Calculations on the (11-21) surface of Pd₆SnSi₂ [No. 174] with r²SCAN yield a DFT-r2SCAN adsorption energy of atomic oxygen of 0.17 eV, a *CO adsorption energy ΔE from r2SCAN of -1.40 eV and a r²SCAN adsorption energy difference ΔE_O − ΔE_CO of 1.56 eV.
Calculations on the (001) surface of Ti₄Pd₂₀AgAu₁₁In₄ [No. 2] with r²SCAN yield a DFT-r2SCAN adsorption energy of atomic oxygen of 2.61 eV, a *OOH adsorption energy ΔE from r2SCAN of 4.45 eV and a r²SCAN adsorption energy difference ΔE_O − ΔE_OOH of -1.84 eV.
With r²SCAN, we obtain for the (001) surface of Co₃Rh₂Pd₄ [No. 12] (slab: large) a DFT-r2SCAN adsorption energy of atomic oxygen of 1.56 eV.
Calculations on the (01-11) surface of CoZn₂ [No. 164] (slab: large) with r²SCAN yield a DFT-r2SCAN adsorption energy of atomic oxygen of 0.16 eV.
Calculations on the (0001) surface of Tl₂Sc₆Sb₃Te₆ [No. 193] with r²SCAN yield a DFT-r2SCAN adsorption energy of atomic oxygen of 0.23 eV.
With r²SCAN, we obtain for Tc₃Pt [No. 194] (slab: large) (remark: −0.83 eV on another face) a DFT-r2SCAN adsorption energy of atomic oxygen of -1.62 eV.
Calculations on the (0001) surface of CoPt [No. 194] (slab: large) with r²SCAN yield a DFT-r2SCAN adsorption energy of atomic oxygen of 1.41 eV.
Calculations on the (0001) surface of Co8Ir15Zn9 [P3m1] with r²SCAN yield a DFT-r2SCAN adsorption energy of atomic oxygen of 0.11 eV, a DFT-r2SCAN adsorption energy of atomic nitrogen of -0.73 eV and an E_ads(N) − E_ads(O) (r2SCAN) of -0.84 eV.
With r²SCAN, we obtain for the (0001) surface of Co₆GeSi [No. 164] (slab: large) a DFT-r2SCAN adsorption energy of atomic oxygen of -0.07 eV.
Calculations on the (201) surface of Fe₂CoB₂ [No. 127] with r²SCAN yield a DFT-r2SCAN adsorption energy of atomic oxygen of -0.92 eV.
Calculations on the (201) surface of Fe₃B₂ [No. 127] (slab: large) with r²SCAN yield a DFT-r2SCAN adsorption energy of atomic oxygen of -1.13 eV.
With r²SCAN, we obtain for the (011) surface of NaCu₃Ti₄O₁₂ [No. 2] a DFT-r2SCAN adsorption energy of atomic oxygen of 2.60 eV, a *OOH adsorption energy ΔE from r2SCAN of 4.23 eV and a r²SCAN adsorption energy difference ΔE_O − ΔE_OOH of -1.63 eV.
With r²SCAN, we obtain for the (101) surface of CuAu-type NiPt (slab: large) a DFT-r2SCAN adsorption energy of atomic oxygen of 0.63 eV.
Calculations on the (010) surface of ScGe₂ [No. 63] (slab: large) with r²SCAN yield a DFT-r2SCAN adsorption energy of atomic oxygen of -1.39 eV.
Calculations on the (0001) surface of CsTa₁₆C₈P₄Se₈ [No. 187] with r²SCAN yield a DFT-r2SCAN adsorption energy of atomic oxygen of 2.43 eV.
Calculations on the (001) surface of Hf2ZrC2N [P4/nmm] (slab: large) with r²SCAN yield a DFT-r2SCAN adsorption energy of atomic oxygen of -0.29 eV.